DFT results

With DFT (PBE), we obtain for SiO2 (space group P6222) (+3% biaxial strain in the (0001) plane, other dimensions held) (remark: doubtful) an energy difference ΔE with respect to the unstrained lattice of 20.86 meV per atom. Calculations on NbWCo4 (space group F-43m, cubic) (+1.5% uniaxial deformation along [001]) with MACE-MPA-0 (machine-learned potential) yield an energy difference ΔE with respect to the unstrained lattice of 1.816 meV per atom and a σ_uniaxial (tensile > 0) of 3.115 GPa. With SevenNet-0 (machine-learned potential), we obtain for thortveitite-type Mn2P2O7 (biaxially strained by +1% in the (100) plane) an energy difference ΔE with respect to the unstrained lattice of 1.262 meV per atom and a mean biaxial stress (tension positive) of 1.690 GPa. Calculations on Fe6PtGe (space group P4/mmm, tetragonal) (-2.4% uniaxial deformation along [001]) with SevenNet-l3i5 (machine-learned potential) (remark: doubtful: it relaxed to a cell whose proportions differ from the given one's by over 8%) yield an energy difference ΔE with respect to the unstrained lattice of 0.999 meV per atom and a σ_uniaxial (tensile > 0) of -0.878 GPa. Calculations on SiGe (space group P-3m1) (+4.5% biaxial strain in the (0001) plane) with Tersoff (force field) yield an energy difference ΔE with respect to the unstrained lattice of 49.66 meV per atom and a mean biaxial stress (tension positive) of 7.722 GPa. Calculations on WMoSi4 (space group C2/m) (+1.5% uniaxial strain along [001]) with PET-MAD-S 1.6 (machine-learned potential) yield an energy difference ΔE with respect to the unstrained lattice of 3.165 meV per atom and a σ_uniaxial (tensile > 0) of 4.873 GPa. With DFT (LDA), we obtain for marcasite-type FeSe2 (space group Pnnm, orthorhombic) (ε = +3% along [001], all other strain components zero) (remark: doubtful) an energy difference ΔE with respect to the unstrained lattice of 11.61 meV per atom and a σ_uniaxial (tensile > 0) of 7.697 GPa. With MACE-MPA-0 (machine-learned potential), we obtain for RbK2Mn2F7 (space group I4/mmm, tetragonal) (biaxially strained by +1.5% in the (001) plane) (remark: not the ground state) an energy difference ΔE with respect to the unstrained lattice of 1.981 meV per atom and a mean biaxial stress (tension positive) of 1.203 GPa.